Simulation summary

- Nb3S4(10-10) [P63/m] deposited on Cr5B3(101) [I4/mcm]: r²SCAN+rVV10 work of separation per unit area 2.64 J/m², minimum atom–atom distance between film and substrate 2.00 Å, contact potential difference (CPD) -1.31 eV
- NdS(100) [Fm-3m] deposited on CuI(10-10) [P63mc]: r²SCAN+rVV10 (remark: this method failed a lab check: work of separation) work of separation per unit area 0.57 J/m²
- SrN2O6(110) [Pa-3] deposited on InGaSb2(100) [P-4m2] [zincblende (110)]: r²SCAN+rVV10 work of separation per unit area 0.31 J/m², minimum atom–atom distance between film and substrate 2.35 Å, interfacial dipole -0.09 eV
- NbPd3(101) [I4/mmm] deposited on HfSiO4(101) [I41/amd]: r²SCAN+rVV10 (remark: this method failed a lab check: work of separation) work of separation per unit area 2.30 J/m²
- P-3m1 SrZn2P2(0001) on P42/nmc HfO2(101): r²SCAN+rVV10 work of separation per unit area 0.83 J/m², minimum atom–atom distance between film and substrate 2.00 Å, interfacial dipole 0.26 eV
- GaSb(110) [F-43m] deposited on Gd2O3(110) [Ia-3]: r²SCAN+rVV10 work of separation per unit area 0.57 J/m², minimum atom–atom distance between film and substrate 1.87 Å, interfacial dipole 1.38 eV
- bilayer PtTe: r²SCAN+rVV10 (remark: this method failed a lab check: work of separation) separation energy per unit area 0.709 J/m²
- SrGeO3(11-1) [C2/c] deposited on Se(10-10) [P3121]: r²SCAN+rVV10 work of separation per unit area 0.26 J/m², minimum atom–atom distance between film and substrate 2.55 Å, interfacial dipole 0.11 eV